First-principles data

near-interface O vacancy in Al₂O₃/Al₀.₂₅Ga₀.₇₅N(0001), 0.8 Å into the amorphous Al2O3 from interface 1, the Ga face, (0001), of Al0.25Ga0.75N against Al2O3, at a site bonded to 2 Al + 1 Ga by HSE06 (remark: one site in one model; a metastable level; this method missed its lab check) -> E_t − E_v (+1/0), Al₀.₂₅Ga₀.₇₅N 2.32 eV, energy from the +1/0 defect transition level up to the Al₀.₂₅Ga₀.₇₅N CBM 1.40 eV, E(+1/0) − E_V, with E_V of amorphous Al₂O₃ 2.61 eV, thermodynamic transition level (+1/0), energy below the conduction band minimum of amorphous Al₂O₃ 2.83 eV